At the GGA-PBEsol level, barium incorporated on the rubidium sublattice in RbTlS (R3m) (1 of 12 replaced) (remark: doubtful: the moment doesn't fit the electron count, so bands are partly filled on this k-mesh) shows a total spin moment per cell of 0.750 μ_B and a maximum local spin moment of 0.044 μ_B.

At the r²SCAN+D3(BJ) level, PdNb2Se2S4 (C2/m) shows a ΔEf of -0.97 eV/atom.

At the MS1 level, silicon incorporated on the indium sublattice (site 1 of 2) in CuZn3InS5 (P1) (1 of 4 replaced) (remark: doubtful: it includes the strain energy of another functional's geometry) shows a substitution energy of 1.95 eV.

According to r²SCAN+rVV10, Mn substituting for Li (site 2 of 2) in Cs2Li3GaO4 (Ibam) (1 in 12) has a substitution energy of 3.28 eV.